Simulation summary

DFT (r2SCAN) run on amorphous InGaZnO4, In atom (neighbours O at 2.02, 2.02, 2.10 and 2.21 Å; H at 2.12 Å; nearest metal Zn at 2.93 Å; 2.12 Å from the defect) at an O vacancy holding two H (charge +1; as two H on metals; the missing O was bonded to 2 In, 1 Ga and 1 Zn; nearest metals In at 2.1 Å, Zn at 2.2 Å, Ga at 2.3 Å, In at 2.7 Å and Zn at 3.1 Å) (remark: a learned potential made the glass; the structure isn't a minimum in HSE06; this method's Ga and In couplings were 30 to 70% too small in two measured radicals; the isotropic part lacks core polarization; this form is never the stable one in HSE06) finished: isotropic ¹¹⁵In HFCC = -139 MHz, smallest-magnitude principal value of the ¹¹⁵In hyperfine tensor = -124 MHz, principal ¹¹⁵In hyperfine coupling constant of intermediate magnitude = -145 MHz, ¹¹⁵In HFCC (largest-magnitude principal component) = -147 MHz